Computed values

According to r2SCAN, CaLa2Ag2Al7 intermetallic (space group R-3m) has an average partial charge on calcium by Bader partitioning of 1.40 e, an average partial charge on lanthanum by Bader partitioning of 1.10 e, an average partial charge on silver by Bader partitioning of -1.41 e and an average partial charge on aluminum by Bader partitioning of -0.11 e. According to r2SCAN, LaRuAl4Si2 (lanthanum ruthenium aluminum silicide) (space group P4/mmm) has an average partial charge on lanthanum by Bader partitioning of 1.44 e, an average partial charge on ruthenium by Bader partitioning of -4.50 e, an average partial charge on aluminum by Bader partitioning of 1.70 e and an average partial charge on silicon by Bader partitioning of -1.88 e. According to r2SCAN+rVV10, CsRb2Cl3 (space group P-3m1) has an average partial charge on cesium by Bader partitioning of 0.85 e, an average partial charge on rubidium by Bader partitioning of 0.85 e and an average partial charge on chlorine by Bader partitioning of -0.85 e. According to r2SCAN, CaAs2 (calcium arsenide) (space group Pnma) has an average partial charge on calcium by Bader partitioning of 1.41 e and an average partial charge on arsenic by Bader partitioning of -0.71 e.